When an atomically thin sheet of GeBi$_2$Te$_4$ (in-plane uniaxial ε = -1%, ⊥ shortest lattice translation) is calculated with PET-OMAD-S (machine-learned potential), the E(ε) − E(0) is 0.394 meV atom⁻¹ and the uniaxial stress (tension positive) is -0.542 N/m.
We ran MEAM (force field) on MnCo$_7$ in P4/mmm (uniaxial strain ∥ [100]: +4.5%, transverse dimensions constant) and found that its E(ε) − E(0) is 17.67 meV atom⁻¹ and its axial stress under uniaxial loading (tensile positive) is 10.91 GPa.